Computed values

Mo4Cr3 (I4/mmm), (100) surface, 4.5 Å film by HISS (remark: doubtful: it includes the strain energy of another functional's geometry) => surface energy γ 3.7 J/m²
LiO₂Cl (P4₂/ncm, #138), two-dimensional (2D) nanosheet, thickness of 3 layers by DFT (LDA) => ionization energy 4.9 eV